{"formula": "tantalum molybdenum sulfide Ta₃MoS₆", "sg": "R3, no. 146", "xc": "GGA-PBEsol", "density [g/cm³]": 8.047, "mean distance to the nearest neighbour [Å]": 2.423, "lattice constant a [Å]": 5.691, "lattice constant c [Å]": 18.35, "mean distance from the S site to its 4 nearest neighbours [Å]": 2.447}